A Ga atom (bonded to 5 O; 2.61 Å from the defect) at interstitial H (charge +1; as a hydroxyl; nearest metals Ga at 2.4 Å, Ga at 2.5 Å, Ga at 2.6 Å, Ga at 2.7 Å and Ga at 3.2 Å) in amorphous form of Ga₂O₃ was studied in LAK on r2SCAN geometries (remark: such values missed their lab check; a learned potential made the glass), where its gallium-71 quadrupolar coupling C_Q equals 14.7 MHz.

Within HSE06 on r2SCAN geometries, a Ga atom (with a share of the trapped electrons; neighbours O at 1.84, 1.84 and 1.86 Å; nearest metal In at 2.57 Å; 3.54 Å from the defect) at interstitial H (charge -1; as a hydroxyl; nearest metals Zn at 2.6 Å, Zn at 2.7 Å, Zn at 2.8 Å, In at 2.9 Å and In at 3.3 Å) in a-InGaZnO₄ (cooling rate 270 K/ps) (remark: such values missed their lab check; a learned potential made the glass; metals trap two of the electrons, and in HSE06 such forms are almost never as stable as charge +1; includes a lasting rearrangement of the glass) is found to have a gallium-71 quadrupolar coupling C_Q of 10.0 MHz and an EFG tensor asymmetry of 0.40.

A Ga atom (bonded to 4 O; 3.32 Å from the defect) at an O vacancy holding one H (charge +1; as H on metal; the missing O was bonded to 2 Ga and 1 Zn; nearest metals Ga at 1.7 Å, Zn at 1.9 Å, Ga at 2.1 Å, Ga at 2.9 Å and In at 3.5 Å) in amorphous indium gallium zinc oxide with an atomic ratio of In:Ga:Zn = 1:3:2 was studied in r2SCAN meta-GGA (remark: such values missed their lab check; a learned potential made the glass), where its gallium-71 quadrupolar coupling C_Q equals 16.9 MHz and its EFG tensor asymmetry equals 0.52.

A Ga atom (bonded to 4 O; 3.57 Å from the defect) at interstitial H (charge -1; as H on metal; nearest metals Zn at 1.5 Å, Ga at 2.1 Å, In at 3.3 Å, Zn at 3.4 Å and Ga at 3.5 Å) in amorphous indium gallium zinc oxide with an atomic ratio of In:Ga:Zn = 1:2:1 was studied in r2SCAN meta-GGA (remark: such values missed their lab check; a learned potential made the glass; usually not the lowest form at this charge; includes a lasting rearrangement of the glass), where its gallium-71 quadrupolar coupling C_Q equals -25.7 MHz and its EFG tensor asymmetry equals 0.34.

A Ga atom (bonded to 4 O; 3.48 Å from the defect) at interstitial H (charge +1; as a hydroxyl; nearest metals Zn at 2.3 Å, Zn at 2.4 Å, Zn at 2.5 Å, Zn at 2.8 Å and Zn at 3.2 Å) in amorphous Ga-Zn oxide (Ga:Zn = 1:1) was studied in LAK on r2SCAN geometries (remark: such values missed their lab check; a learned potential made the glass), where its gallium-71 quadrupolar coupling C_Q equals -7.4 MHz.

Within HSE06 on r2SCAN geometries, a Ga atom (bonded to 4 O at 1.84 to 1.93 Å) in amorphous indium gallium zinc oxide with an atomic ratio of In:Ga:Zn = 2:1:1 (pristine, quenched model 6) (remark: such values missed their lab check; a learned potential made the glass) is found to have a gallium-71 quadrupolar coupling C_Q of 22.0 MHz.

Within LAK on r2SCAN geometries, a Ga atom (bonded to 6 O; 3.69 Å from the defect) at interstitial H (charge -1; as a hydroxyl; nearest metals Ga at 2.4 Å, Ga at 2.5 Å, Ga at 2.5 Å, Ga at 2.8 Å and In at 2.9 Å) in amorphous In-Ga oxide (In:Ga = 1:1) (remark: such values missed their lab check; a learned potential made the glass; it may ionize in a larger cell; metals trap two of the electrons, and in HSE06 such forms are almost never as stable as charge +1; includes a lasting rearrangement of the glass) is found to have a gallium-71 quadrupolar coupling C_Q of -10.2 MHz.

A Ga atom (bonded to 5 O; 3.81 Å from the defect) at interstitial H (charge -1; as a hydroxyl; nearest metals Ga at 2.3 Å, Ga at 2.4 Å, Ga at 2.5 Å, In at 2.5 Å and In at 2.8 Å) in amorphous indium gallium zinc oxide with an atomic ratio of In:Ga:Zn = 2:3:1 was studied in LAK on r2SCAN geometries (remark: such values missed their lab check; a learned potential made the glass; it may ionize in a larger cell; metals trap two of the electrons, and in HSE06 such forms are almost never as stable as charge +1), where its gallium-71 quadrupolar coupling C_Q equals 15.3 MHz.